Formula  System  Method  Remark  Result
Mo(CO)6(g) + 2 SiCl4(g) + 4 H2(g) → MoSi2(s) + 6 CO(g) + 8 HCl(g)  -  r2SCAN+rVV10//rev-vdW-DF2  this method missed its lab check, putting depositions too far uphill  electronic contribution to the reaction energy 10.06 eV; reaction Gibbs energy at 200 °C with all gaseous species at partial pressures of 1 bar 4.77 eV; reaction Gibbs energy at 300 °C with all gaseous species at partial pressures of 1 bar 3.73 eV; reaction Gibbs energy at 400 °C with all gaseous species at partial pressures of 1 bar 2.71 eV
bare Ru(0001) surface  reaction RuCp2 → C10H9Ru* + H* (by C-H scission; RuCp2 = bis(cyclopentadienyl)ruthenium) at a full inhibitor layer of pyridine (bound by pyridine → pyridine*; 2.5 per nm²), slab cell with a surface area of 1.57 nm²  r2SCAN+rVV10  the inhibitors move aside, over an unknown barrier  net Bader charge of the reacting Ru atom at the TS 0.07 e; net Bader charge of the reacting C atom at the TS -0.29 e; net Bader charge of the reacting H atom at the TS 0.00 e
wurtzite aluminum nitride  S interstitial defect (S(i)), lowest-energy structure on the migration pathway  HSE06 hybrid DFT  depends on the cell's size; a rival form or path lies close; not checked against measurements  minimum eigenvalue of the elastic dipole tensor P(q = -2), electron chemical potential at the VBM (positive for a defect that expands the host) 11.0 eV; intermediate principal value of the elastic dipole tensor (positive = expansive) for charge state -2, Fermi level at the VBM 38.0 eV; elastic dipole tensor, max. principal value (q = -2, EF at VBM, > 0 for expansion) 38.9 eV
monoclinic (P21/c) Hf0.5Zr0.5O2 with Ge on 6.25% of the cation sites  stress-free, one quasi-random Hf15Zr15Ge2O64 cell  r2SCAN+rVV10  -  density 7.844 g/cm^3; effective polar vibrational mode frequency 345 cm-1
the gas-phase ion-pair formation e⁻ + SbHBr → SbBr⁺ + H⁻ + e⁻  -  CCSD(T)//ωB97X-D3(BJ)  not checked against measurements  thermodynamic threshold (T = 0 K) 9.97 eV
TiCl4(ads) on bare α-phase MoO3(010)  molecular adsorption, coverage 0.77 nm⁻²  r2SCAN+rVV10  not checked against measurements  E_ads (negative for stable adsorption) -0.38 eV
wurtzite-structure Al0.67Sc0.33N with 16.7% of its cation sites occupied by B  (0001) film, equibiaxial strain -2%, one SQS realization (Al24Sc16B8N48), single polarization domain  DFT (PBEsol)  the same calculation in r2SCAN+rVV10 missed its lab check  piezoelectric charge constant d33,f of a clamped film, perpendicular to the film plane 8.57 pm/V
amorphous SiO2 with 4.1 OH per nm²  reaction O-H* + SiH3Me → O-SiH2Me* + H2 (SiH3Me = methylsilane), 1.45 nm² cell, gas at 10 Pa  transition-state theory on HSE06-D3(BJ)//r2SCAN+rVV10  r2SCAN+rVV10 missed its lab check on sticking probabilities; one patch of a glass that a learned potential made; the slab has a lower form  log10 of the net rate per site in s⁻¹ at 150 °C, ignoring competing reactions -11.4; log10 of the net rate per site in s⁻¹ at 250 °C, ignoring competing reactions -9.2; log10 of the net rate per site in s⁻¹ at 350 °C, ignoring competing reactions -7.7; log10 of the net rate per site in s⁻¹ at 450 °C, ignoring competing reactions -6.6
wurtzite gallium(III) nitride  F–vacancy defect pair (F(N)–Vac(Ga)), charge +2, spin 3/2, about Cs symmetry, nucleus: F with 3 Ga at 2.09 to 2.14 Å, part of the defect, 3.56 Å from the atom with the most spin  DD-PBE0 on HSE06 geometries  a state with opposed spins is lower; the ground state is unsure  isotropic ¹⁹F hyperfine coupling constant -0.11 MHz; anisotropic ¹⁹F hyperfine constant b (A∥ = a + 2b) 2.28 MHz; site spin magnetisation (Voronoi-cell integration) 0.007 electrons
the reaction ZnBr* → Zn* + Br* on Mo(110)  -  r2SCAN+rVV10//rev-vdW-DF2  this method puts whole depositions too far uphill  reaction energy for separately adsorbed reactants and products -0.64 eV
isolated Kr⁰–Rb⁰ atom pair  spin-polarized (unrestricted), lowest state found  scalar-relativistic r2SCAN  -  net number of unpaired spins at a separation of 1.3 Å 3; net number of unpaired spins at a separation of 1.4 Å 1; net number of unpaired spins at a separation of 1.5 Å 1; net number of unpaired spins at a separation of 1.6 Å 1; net number of unpaired spins at a separation of 1.8 Å 1; net number of unpaired spins at a separation of 2 Å 1
clean (010)-oriented NiSi surface (Pnma convention, b shorter than a and c)  O atom (bonded to 2 Si of the surface) of reacted N2O (split into N2 (on Ni) and O (on Si)), surface coverage 0.89 nm⁻²  r2SCAN+rVV10  the thin slab distorts; the surface is metastable, as it has a lower form; other products may be lower  O–Si bond length to the surface 1.70 Å; Δz above the uppermost heavy atom of the adsorbate-free surface 1.0 Å
amorphous In-Ga-Zn oxide (In:Ga:Zn = 3:1:1)  H atom (neighbours Ga at 1.67 Å (which has 4 O), In at 2.03 Å (5 O); nearest O at 2.50 and 2.64 Å) at an O vacancy holding two H (charge +2; as one H on metal and a hydroxyl; the missing O was bonded to 3 In and 1 Ga; nearest metals Ga at 1.7 Å, In at 2.3 Å, In at 2.6 Å, In at 2.9 Å and In at 3.3 Å)  HSE06 on r2SCAN geometries  such values missed their lab check, which had only other elements; a learned potential made the glass  ²H QCC (C_Q) 0.060 MHz; electric field gradient asymmetry parameter 0.31
cyclo[CH(SiI2)CHCHCHCH](ads) → cyclo[CH(SiI)CHCHCHCH](ads) + I(ads) over Si-terminated TaSi2 (10-12)  -  rev-vdW-DF2  the surface itself rearranges  d(Si–I) at the transition state for the bond being cleaved 3.06 Å; magnitude of the imaginary vibrational wavenumber at the saddle point, slab kept rigid 32 cm-1; q_Bader(ads) at the TS -1.74 e; ZPE correction to the forward barrier -0.01 eV
gas-phase dissociative ionization e⁻ + AlMe3(NH3) → AlMe3⁺ + NH3 + 2 e⁻  -  ωB97M-V//ωB97X-D3(BJ)  not checked against measurements  thermodynamic threshold (T = 0 K) 9.86 eV
reaction NiCp(NO)* → Ni(NO)* + (Cp)* on Ni-terminated δ-Ni2Si(100) (axes b < a < c)  -  optB88-vdW//rev-vdW-DF2  the same calculation in rev-vdW-DF2 missed its lab check  activation barrier relative to the adsorbed reactant 1.05 eV; transition-state energy referenced to the vapour-phase reactant -1.82 eV